DFT results

NbPd₅Ag₂ intermetallic (space group I4/mmm, #139) was studied in DFT-r2SCAN, where its bulk modulus K equals 163 GPa.
Ti₃InH (titanium indium hydride) (space group Pm3̄m, #221) was studied in DFT-r2SCAN, where its bulk modulus K equals 114 GPa.
Within DFT-r2SCAN, CaSnF₄ (calcium tin fluoride) (space group P4/mmm, #123) is found to have a bulk modulus K of 83 GPa.
Fe5Pd7 (space group P4/mmm) was studied in DFT-r2SCAN, where its bulk modulus K equals 180 GPa.